P63/mmc AuSn(10-11) on F-43m GaN(100) by r2SCAN+rVV10 → shortest distance across 2.14 Å, interface dipole 1.39 eV
tetragonal BaTiO3(100)/CuInSe2(110), coincidence cell 2 by r2SCAN+rVV10 → shortest distance across 2.11 Å
Al(100)/CuGaO2(01-12) by r2SCAN+rVV10 → shortest distance across 1.82 Å, interface dipole 0.285 eV
NiSi(001)/ZnF2(100) by r2SCAN+rVV10 → shortest distance across 1.64 Å, interface dipole -1.33 eV
V(110)/IrSb3(110) by r2SCAN+rVV10 → shortest distance across 2.35 Å
PdTe2(0001)/MoO3(100) by r2SCAN+rVV10 → shortest distance across 3.12 Å, interface dipole -1.77 eV
P-3m1 ZrTe2(0001) on P42/mnm SnO2(100), fit 2 by r2SCAN+rVV10 → shortest distance across 3.06 Å, interface dipole -1.20 eV
TaC(100)/CaO(100) by r2SCAN+rVV10 → shortest distance across 1.99 Å, interface dipole 2.23 eV
In(101)/Mg4Ta2O9(0001) by r2SCAN+rVV10 → shortest distance across 2.40 Å, interface dipole 0.971 eV
HgIn(10-14)/Cu2CdSiS4(010) by r2SCAN+rVV10 → shortest distance across 2.70 Å, interface dipole -0.156 eV
Pm-3m TiIr3(110) on Ia-3 Y2O3(110) by r2SCAN+rVV10 → shortest distance across 2.04 Å, interface dipole 2.42 eV
PtSe2(0001)/La2O2S(01-11) by r2SCAN+rVV10 → shortest distance across 2.94 Å, interface dipole 0.559 eV